hybrid DFT (HSE06) run on gallium arsenide (GaAs), substitutional O on the As site paired with substitutional Si on the Ga site, charge -1, spin 1/2, about Cs symmetry, nucleus: As with 4 Ga at 2.44 to 2.68 Å, 2.68 Å from the atom with the most spin, mean of 2 alike (remark: this charge is never the stable one; the isotropic part lacks core polarization; in a test radical the isotropic part was over 25% off the all-electron value) finished: ⁷⁵As hyperfine principal component A1 (ordered by increasing magnitude) = 285 MHz, principal HFCC A(⁷⁵As), intermediate in magnitude = 290 MHz, ⁷⁵As principal hyperfine coupling constant of largest magnitude = 321 MHz